Calculated properties

OFR2 gives MnAg$_2$Sn (space group Fm$\bar{3}$m) a net magnetic moment μ of 1.1 Bohr magnetons per atom.
DFT (PBEsol) predicts that Mn$_3$Pt$_7$ (space group C2/m) (FM) has a net magnetic moment μ of 1.2 Bohr magnetons per atom.